Simulation summary

We ran optB88-vdW//rev-vdW-DF2 on SiH2Cl2 adsorbed on Ni/Si-terminated NiSi(010) (axes b < a < c) (remark: the same calculation in rev-vdW-DF2 missed its lab check) and found that its Ead (negative = bound) is -0.86 eV and its ΔEf (vs. HCl(g), SiH4(g), H2(g)) is -2.51 eV. We ran r2SCAN-D4//ωB97X-D3(BJ) on the gas-phase dissociation AlCl2(StBu) → AlCl2 + StBu (remark: not checked against measurements) and found that its dissociation energy at 0 K is 3.68 eV.